Simulation summary

When AgAlSiTe4 in No. 82 is calculated with Boltzmann equation in r²SCAN+rVV10, the coherence fraction κ_C/(κ_P + κ_C) at 300 K from r2SCAN BTE calculations is 1.91 %, the κ_ph anisotropy ratio (max/min, 300 K, r2SCAN-BTE) is 1.01, the smallest principal value of the lattice thermal conductivity tensor at 300 K from the Boltzmann transport equation with r²SCAN is 2.50 W/m-K, the mean phonon Γ/ω at 300 K (r2SCAN BTE) is 1.32 % and the isotropically averaged lattice contribution to the thermal conductivity at 300 K (vdW-corrected r2SCAN) is 2.52 W/m-K.
We ran Boltzmann equation in r²SCAN on Al10O16Zn in No. 160 and found that its coherence fraction κ_C/(κ_P + κ_C) at 300 K from r2SCAN BTE calculations is 6.38 %, its κ_ph anisotropy ratio (max/min, 300 K, r2SCAN-BTE) is 1.00, its smallest principal value of the lattice thermal conductivity tensor at 300 K from the Boltzmann transport equation with r²SCAN is 21.97 W/m-K, its mean phonon Γ/ω at 300 K (r2SCAN BTE) is 0.78 % and its average lattice thermal conductivity at 300 K (r2SCAN) is 22.0 W/m-K.
When Na5TaO5 in C2/c is calculated with Boltzmann equation in r²SCAN, the coherence fraction κ_C/(κ_P + κ_C) at 300 K from r2SCAN BTE calculations is 14.80 %, the r2SCAN anisotropy ratio (max/min) of the lattice thermal conductivity κ_L at 300 K is 1.4, the κ_lat along the lowest-conductivity axis (T = 300 K, r²SCAN) is 2.64 W/m-K, the r2SCAN average phonon linewidth-to-frequency ratio at 300 K is 3.3 % and the directionally averaged lattice thermal conductivity κ_L at 300 K from the r2SCAN phonon BTE is 3.07 W/m-K.
We ran Boltzmann equation in r²SCAN+rVV10 on zirconium tungstate (ZrW2O8) in No. 12 and found that its coherence fraction κ_C/(κ_P + κ_C) at 300 K from r2SCAN BTE calculations is 10.87 %, its κ_ph anisotropy ratio (max/min, 300 K, r2SCAN-BTE) is 2.25, its smallest principal value of the lattice thermal conductivity tensor at 300 K from the Boltzmann transport equation with r²SCAN is 1.92 W/m-K, its mean phonon Γ/ω at 300 K (r2SCAN BTE) is 3.66 % and its isotropically averaged lattice contribution to the thermal conductivity at 300 K (vdW-corrected r2SCAN) is 3.49 W/m-K. Experiment gives ZrW2O8 (P213) a thermal conductivity of 0.8 W/(m K) (298 K).
We ran Boltzmann equation in r²SCAN on F6LiRu in No. 148 and found that its coherence fraction κ_C/(κ_P + κ_C) at 300 K from r2SCAN BTE calculations is 17.00 % and its mean phonon Γ/ω at 300 K (r2SCAN BTE) is 7.20 %.
We ran Boltzmann equation in r²SCAN+rVV10 on In4SSe3 in No. 186 and found that its coherence fraction κ_C/(κ_P + κ_C) at 300 K from r2SCAN BTE calculations is 0.57 %, its κ_ph anisotropy ratio (max/min, 300 K, r2SCAN-BTE) is 13.12, its smallest principal value of the lattice thermal conductivity tensor at 300 K from the Boltzmann transport equation with r²SCAN is 0.85 W/m-K, its mean phonon Γ/ω at 300 K (r2SCAN BTE) is 0.80 % and its directionally averaged lattice thermal conductivity κ_L at 300 K from the r2SCAN phonon BTE is 7.68 W/m-K.
When half-Heusler ZrIrAs in F-43m is calculated with Boltzmann equation in r²SCAN, the coherence fraction κ_C/(κ_P + κ_C) at 300 K from r2SCAN BTE calculations is 0.53 %, the κ_ph anisotropy ratio (max/min, 300 K, r2SCAN-BTE) is 1.00, the smallest principal value of the lattice thermal conductivity tensor at 300 K from the Boltzmann transport equation with r²SCAN is 12.48 W/m-K, the mean phonon Γ/ω at 300 K (r2SCAN BTE) is 0.57 % and the average lattice thermal conductivity at 300 K (r2SCAN) is 12.48 W/m-K.
We ran Boltzmann equation in r²SCAN+rVV10 on HgZnTe2 in I-42d and found that its coherence fraction κ_C/(κ_P + κ_C) at 300 K from r2SCAN BTE calculations is 8.21 %, its κ_ph anisotropy ratio (max/min, 300 K, r2SCAN-BTE) is 1.04, its smallest principal value of the lattice thermal conductivity tensor at 300 K from the Boltzmann transport equation with r²SCAN is 1.05 W/m-K, its mean phonon Γ/ω at 300 K (r2SCAN BTE) is 4.10 % and its directionally averaged lattice thermal conductivity κ_L at 300 K from the r2SCAN phonon BTE is 1.07 W/m-K.
We ran Boltzmann equation in r²SCAN on KZn4Sb3O12 in R3 and found that its coherence fraction κ_C/(κ_P + κ_C) at 300 K from r2SCAN BTE calculations is 5.61 %, its κ_ph anisotropy ratio (max/min, 300 K, r2SCAN-BTE) is 1.14, its κ_lat along the lowest-conductivity axis (T = 300 K, r²SCAN) is 5.07 W/m-K, its mean phonon Γ/ω at 300 K (r2SCAN BTE) is 1.51 % and its directionally averaged lattice thermal conductivity κ_L at 300 K from the r2SCAN phonon BTE is 5.30 W/m-K.
When Ga6O14Sr5 in No. 14 is calculated with Boltzmann equation in r²SCAN, the coherence fraction κ_C/(κ_P + κ_C) at 300 K from r2SCAN BTE calculations is 38.61 %, the r2SCAN anisotropy ratio (max/min) of the lattice thermal conductivity κ_L at 300 K is 1.52, the κ_lat along the lowest-conductivity axis (T = 300 K, r²SCAN) is 1.11 W/m-K and the r2SCAN average phonon linewidth-to-frequency ratio at 300 K is 3.2 %.
When Ga2SiTe in No. 122 is calculated with Boltzmann equation in r²SCAN+rVV10, the coherence fraction κ_C/(κ_P + κ_C) at 300 K from r2SCAN BTE calculations is 1.00 %, the κ_ph anisotropy ratio (max/min, 300 K, r2SCAN-BTE) is 1.15, the smallest principal value of the lattice thermal conductivity tensor at 300 K from the Boltzmann transport equation with r²SCAN is 11.13 W/m-K, the mean phonon Γ/ω at 300 K (r2SCAN BTE) is 0.60 % and the directionally averaged lattice thermal conductivity κ_L at 300 K from the r2SCAN phonon BTE is 12.21 W/m-K.
When Al4GeO8 in No. 12 is calculated with Boltzmann equation in r²SCAN, the coherence fraction κ_C/(κ_P + κ_C) at 300 K from r2SCAN BTE calculations is 1.81 %, the r2SCAN anisotropy ratio (max/min) of the lattice thermal conductivity κ_L at 300 K is 2.54, the κ_lat along the lowest-conductivity axis (T = 300 K, r²SCAN) is 16.27 W/m-K, the r2SCAN average phonon linewidth-to-frequency ratio at 300 K is 0.8 % and the directionally averaged lattice thermal conductivity κ_L at 300 K from the r2SCAN phonon BTE is 26.95 W/m-K.